ordered BaAl<sub>1.5</sub>Ga<sub>0.5</sub>Te<sub>4</sub> (space group #111)
functional: r²SCAN+rVV10
remark: doubtful: it includes the strain energy of another functional's geometry
formation energy referenced to the P4/nbm phases of BaAl<sub>2</sub>Te<sub>4</sub> and BaGa<sub>2</sub>Te<sub>4</sub>: -0.172 meV per atom